When the wet-etch step in which F⁻(aq) cleaves the Si-Si bond of SiF₃-Si(SiH₃)(GeH₃)₂ (cluster model of SiGe) (associative attack at 1 molar etchant, with 3 more water molecules included explicitly) is calculated with ωB97M-V/SMD//B3LYP-D4 (remark: this method missed its lab check), the electronic energy of the exit-channel complex relative to the separated-reactant asymptote is -192.8 kJ/mol.

When the ethylenediamine-assisted reaction GeH₂(SiH₃)-SiH₃ + H2O (aq, Ge-Si cleavage, SiGe cluster model) (reactants plus 3 explicit H2O, etchant conc. 1 M, direct non-adduct route) is calculated with ωB97M-V/SMD//B3LYP-D4 (remark: this method missed its lab check), the electronic energy of the exit-channel complex relative to the separated-reactant asymptote is -14.0 kJ/mol.

When the aqueous cleavage of the Si-O bond of Si(OH)3-OH by water (helped by H2SO4) (3 further explicit waters, etchant at 1 mol/L, its parts already together, associative path) is calculated with ωB97M-V/SMD//B3LYP-D4 (remark: this method missed its lab check), the electronic energy of the exit-channel complex relative to the separated-reactant asymptote is -45.1 kJ/mol.